{"compound": "RhPO5", "space_group": "C2/c, monoclinic", "system": "neutral phosphorus interstitial (P_i), cell size N_atoms = 28", "method": "vdW-DF-cx", "density of electronic states g(E) within roughly 0.4 eV on either side of the Fermi level [states/eV per atom]": 0.292, "spin polarization near the Fermi level [%]": -2.63, "cell spin magnetic moment [μB]": 0.534, "highest spin moment of any atom [μB]": 0.259}
{"compound": "CoFe", "space_group": "P-6m2", "method": "OFR2", "density of electronic states g(E) within roughly 0.4 eV on either side of the Fermi level [states/eV per atom]": 1.187, "spin polarization near the Fermi level [%]": -66.92, "highest spin moment of any atom [μB]": 2.581, "measured": "Fe0.5Co0.5 (B2, Pm-3m): ordered moment 3 μB (for Fe, ordered alloy, approximate value, polarised neutron diffraction)"}
{"compound": "Sr2Ru3O8", "space_group": "C2/m", "method": "LDA", "density of electronic states g(E) within roughly 0.4 eV on either side of the Fermi level [states/eV per atom]": 0.802, "spin polarization near the Fermi level [%]": -8.69, "highest spin moment of any atom [μB]": 0.794}
{"compound": "ZrTiTa2Si8", "space_group": "Pmm2, orthorhombic", "system": "hafnium on the tantalum site (Hf_Ta) (site 2 of 2), substituted fraction x = 1/8", "method": "r2SCAN", "density of electronic states g(E) within roughly 0.4 eV on either side of the Fermi level [states/eV per atom]": 0.365}
{"compound": "RhCoNiAl", "space_group": "I-4m2", "system": "neutral Rh vacancy, 32-atom cell", "method": "mBEEF", "density of electronic states g(E) within roughly 0.4 eV on either side of the Fermi level [states/eV per atom]": 0.641, "spin polarization near the Fermi level [%]": -43.64, "cell spin magnetic moment [μB]": 20.68, "highest spin moment of any atom [μB]": 1.875}
{"compound": "hexagonal WC", "space_group": "P-6m2, hexagonal", "system": "zirconium on the tungsten site (Zr_W), substituted fraction x = 1/18", "method": "MS-PBEl", "density of electronic states g(E) within roughly 0.4 eV on either side of the Fermi level [states/eV per atom]": 0.252}
{"compound": "Cu3AsSe4", "space_group": "I-42m", "system": "Na substituting for Cu (site 2 of 2), 1 in 15", "method": "r2SCAN+SOC", "density of electronic states g(E) within roughly 0.4 eV on either side of the Fermi level [states/eV per atom]": 0.346}
{"compound": "NbS2", "space_group": "R-3m, rhombohedral", "method": "r2SCAN+D3(BJ)", "density of electronic states g(E) within roughly 0.4 eV on either side of the Fermi level [states/eV per atom]": 0.508}